Simulation summary

wurtzite AlN with 6.25% Ca on the cation sublattice compensated by V_N on 2.08% of N sites, zero stress, one Al45Ca3N47 SQS supercell, coherent switching path through the planar layered-hexagonal structure; GGA-PBEsol (remark: not checked against measurements); switching barrier: 156.8 meV per formula unit; energy of the reversed state relative to the start, with the dopants left in place: -3.5 meV per formula unit; spontaneous polarization (half the charge switched along c): 123.3 μC/cm²
amorphous MgSiO3, reaction Si-O + HBr → Si-Br + H-O of one molecule with one Si-O bond, at one 1.61 Å bond picked as typical, with the attacked Si bonded to 4 O, and the leaving O to 1 Si and 2 Mg at angles of 112° and 125° to the bond; rev-vdW-DF2 on r²SCAN+rVV10 geometries (remark: the same calculation in r2SCAN+rVV10 missed its lab check on reaction energies; a learned potential made the glass; other bonds change too; the search is unsure in glasses with a metal; the molecule splits at another bond first; counted from a lower form of the glass); reaction energy (from the free gas and the empty glass, negative if favourable): 1.43 eV
amorphous Ga-Zn mixed oxide with a molar Ga-to-Zn ratio of 5:1, O atom (neighbours Ga at 1.86 Å (which has 4 O), Ga at 1.89 Å (4 O), Ga at 1.93 Å (5 O); 2.45 Å from the defect) at interstitial H (charge -1; as H on metal; nearest metals Ga at 1.7 Å, Ga at 1.8 Å, Ga at 2.8 Å, Ga at 3.0 Å and Ga at 3.6 Å); HSE06 on r²SCAN geometries (remark: such values missed their lab check; a learned potential made the glass; usually not the lowest form at this charge; includes a lasting rearrangement of the glass); quadrupole coupling C_Q of ¹⁷O: 6.10 MHz; field-gradient asymmetry η: 0.36
beta-Ga2O3, complex of a substitutional S impurity at the O site and a substitutional Zn impurity at the Ga site (SO–ZnGa), charge state +1, O site with 3 Ga neighbours at 1.84–1.94 Å and Ga site with 6 O neighbours at 1.94–2.07 Å; r²SCAN (remark: such values missed their lab check); initial-state O 1s binding-energy shift from the perfect crystal (one atom 3.1 Å from the defect's centre, the higher in value of 2 sorts there): 0.29 eV; initial-state O 1s binding-energy shift from the perfect crystal (one atom 3.3 Å from the defect's centre): -0.04 eV; initial-state O 1s binding-energy shift from the perfect crystal (one atom 3.9 Å from the defect's centre): 0.52 eV; initial-state O 1s binding-energy shift from the perfect crystal (one atom 5.3 Å from the defect's centre): 0.55 eV; initial-state O 1s binding-energy shift from the perfect crystal (one atom 5.5 Å from the defect's centre): 0.76 eV; initial-state O 1s binding-energy shift from the perfect crystal (one atom 6.3 Å from the defect's centre): 0.56 eV
am-InGaZnO4, O atom (bonded to 2 In and 1 Ga; 2.96 Å from the defect) at an O vacancy with one H 4.2 Å away (charge -1; as H on metal; the missing O was bonded to 2 In, 1 Ga and 1 Zn; the metals nearest to the vacant site are In at 1.6 Å, In at 2.0 Å, Zn at 2.2 Å, Ga at 3.3 Å and Ga at 3.4 Å); r²SCAN (remark: not checked against measurements; a learned potential made the glass; metals trap two of the electrons, and in HSE06 such forms are almost never as stable as charge +1; without the cell's charged background, about 0.2 eV higher per unit of positive charge; with the core hole its sign may differ); initial-state O 1s binding-energy shift (relative to its element's mean in the defect-free film): -0.05 eV; initial-state O 1s binding-energy shift (relative to the same atom without the defect): 0.05 eV
borosilicate glass with an atomic ratio B:Si = 4:15 (modeled as Si30B8O72), one CO2 molecule; PBE0-D3(BJ) on r²SCAN+rVV10 geometries (remark: not checked against measurements; the glass is a bond-switching model; in some cells a lower site may be missing); barrier to diffusion (highest point of the easiest path through the glass, relative to the lowest site, median over 5 cells): 1.36 eV
Hf on Si's site near the interface of Hf0.5Zr0.5O2/SiO2 on Si(001), 0.1 Å into the amorphous Hf0.5Zr0.5O2 from interface 2, the first interface of SiO2 with Hf0.5Zr0.5O2, at a site bonded to 4 O; r²SCAN (remark: one site in one model; shallow levels aren't counted); stable charge across the gap of Si: 0.00 e
defect complex of an oxygen vacancy and an added chlorine atom near the a-SiO2/a-InGaZnO4 heterointerface, d_int = 5.6 Å (in a-SiO2, from interface #1); HISS (remark: one site in one model; a lower state of another sort isn't counted; not checked against measurements); binding energy (positive if bound) relative to a free Cl atom (Fermi level at the VBM of amorphous InGaZnO4): 0.81 eV; binding energy (positive if bound) relative to a free Cl atom (Fermi level at mid-gap of amorphous InGaZnO4): 2.59 eV; binding energy (positive if bound) relative to a free Cl atom (Fermi level at the CBM of amorphous InGaZnO4): 4.36 eV
splitting of surface-bound Mo(NH2)(PF3)2 into surface-bound Mo(NH)(PF3)2 and one hydrogen adatom on the (001) face of beta-Mo2N terminated by molybdenum and nitrogen; optB88-vdW//rev-vdW-DF2 (remark: this method puts whole depositions too far uphill); reaction energy (each species adsorbed separately): 0.10 eV
single Nb atom on a suspended 1T-PtSe2 monolayer containing a single Pt vacancy, adatom site after deposition from below; r²SCAN+rVV10 (remark: this method missed its lab check); height above the sheet's mid-plane: 0.02 Å
polar orthorhombic (Pca21) ZrO2 with Er on 6.25% of the cation sites and compensating vacancies on 1.56% of the O sites, (111) film at 0% biaxial strain, one quasi-random Zr30Er2O63 cell, uniform polarization reversal with the polar and spacer layers swapping roles; GGA-PBEsol (remark: not checked against measurements); switching barrier: 32.8 meV per formula unit; energy of the reversed state relative to the start, with the dopants left in place: 15.3 meV per formula unit; spontaneous polarization (half the charge switched along c): 48.6 μC/cm²
fragmentation Ta(CO)3(a) → Ta(CO)2(a) + CO(a) on (10-11)-oriented ε-TaN with nitrogen termination; optB88-vdW//rev-vdW-DF2 (remark: this method puts whole depositions too far uphill); reaction energy (each species adsorbed separately): -0.05 eV
HfN (Fm-3m), random substitution of hafnium by ruthenium, c = 2.9/100 per lattice site, or 6% relative to Hf sites only; GGA-PBEsol (remark: many defects may have changed form on relaxing); typical distance from Ru to the nearest Ru: 4.70 Å; typical distance from Ru to the nearest Hf: 2.65 Å; typical distance from Ru to the nearest N: 2.05 Å; typical distance from Hf to the nearest Hf: 3.12 Å; typical distance from Hf to the nearest N: 2.21 Å; typical distance from N to the nearest N: 3.07 Å
bare Cu(111), C atom (bonded to N and 3 C; one of 2 alike) of intact adsorbed W(NtBu)2(NMe2)2, coverage 0.67 per nm²; RPBE ΔSCF on r²SCAN+rVV10 geometries (remark: its lab check passed, but had no case like this); core-level C 1s binding energy (from the Fermi level, calibrated to one measured line): 286.25 eV
α-cristobalite SiO2(101) with 4.9 single silanols per nm², band of the torsion of OH bonded to Si (mixed with the bend of OH bonded to Si and Ta; torsion of OH bonded to Ta; the lower in wavenumber of 2 such; 2 modes per cell) at the reacting site before the step Ta-O-H* + HfCl4 → Ta-O-HfCl3* + HCl (earlier: TaCl5 binds at O-H and loses Cl as HCl, then H2O replaces the grafted group's Cl with OH, releasing HCl (four times)), 1.6 nm² cell; r²SCAN+rVV10 (remark: less sure, as it couples to atoms that were held); share of the named motion in the band: 42 %
rock-salt MgO with 2 Ti for Mg and 2 Mg vacancies in 16 formula units, lowest arrangement found, stress-free, space group C2/m, pseudocubic axes a ≤ b ≤ c; DFT-LDA (remark: the same calculation in r2SCAN+rVV10 missed its lab check); soft-mode frequency along a: 223 cm-1; soft-mode frequency along b: 255 cm-1; soft-mode frequency along c: 223 cm-1; soft-mode share of the ionic permittivity along a: 0.30; soft-mode share of the ionic permittivity along b: 0.36; soft-mode share of the ionic permittivity along c: 0.11